DFT results

| Crystal | Symmetry | Case | Method | Remark | Result |
|---|---|---|---|---|---|
| Fr2Te3 | Cmc2_1 | - | PET-MAD-S 1.6 (machine-learned potential) | - | ΔEf -0.85 eV per atom |
| Ca3Zn2Cd2 | Immm | - | DFT-r2SCAN | - | calculated density 4.316 g/cm3; average nearest-neighbor distance 2.869 Å; lattice parameter a 3.921 Å; cell parameter along the b axis 4.757 Å; c 19.63 Å; average distance from Zn to its 2 nearest neighbors 2.625 Å |
| Li2NbVSe4 | P-6m2 | - | DFT-PBEsol | - | atomic volume 17.0 Å³/atom |
| TiNb | P4/mmm | (110) facet, 9.7 Å thick layer | DFT-PBEsol | - | electron work function 4.75 eV |
| Al3In2GaSe6 | Cm | - | HSE06+D3 | - | mixing enthalpy with respect to Cm In5GaSe6 and Cm Al5GaSe6 -8.836 meV/atom |
| Hf2ZrTaSi2 | Fmm2 | tungsten replacing hafnium, sublattice concentration 1/12 | PET-MAD-S 1.6 (machine-learned potential) | - | energy of substitution 1.17 eV |
| GdCuO2 | R-3m | (11-20) facet, 7.2 Å thick layer | DFT-PBEsol | - | magnetic moment per atom 1.75 μB/atom |
| Cu2CdSnTe4 | I-42m | Ga substituting for Cd, 1 in 4 | DFT-r2SCAN | - | lattice parameter a 6.260 Å; c 12.30 Å; doped-site bond distance d_avg, averaged over the 4 nearest neighbours 2.672 Å; volumetric strain based on volume per atom -0.395 % |
| BaCaTi2O6 | Pmm2 | - | DFT-r2SCAN | - | atomic volume 12.3 Å³/atom |
| Zr5Si3 | Fmmm | hafnium replacing zirconium (14-fold site), sublattice concentration 1/20 | DFT-r2SCAN | - | energy of substitution 0.15 eV |
| V3W3N4 | P4mm | (110) facet, 8.2 Å thick layer | DFT-r2SCAN | - | electronic DOS in a window of about ±0.2 eV centered on the Fermi energy 0.649 states/eV per atom |
| CrPd2Au6 | C2/m | (001) facet, 18.2 Å thick layer | PET-OMat-S (machine-learned potential) | not the ground state | surface energy per unit area 1.05 J/m2 |